DFT results

HSE06 gives a complex of substitutional Ga_B and a neighboring H adatom in an isolated h-BN monolayer (remark: depends on the cell's size; not checked against measurements) a formation energy when neutral (from solid Ga, H2 gas and α-B) of 4.73 eV. HSE06 predicts that molybdenum occupying one tungsten site in a single layer of 2H-WSe2 in vacuum with both in-plane lattice constants reduced by 2% (remark: not checked against measurements) has a formation energy when neutral (from bcc Mo and bcc W) of -0.39 eV.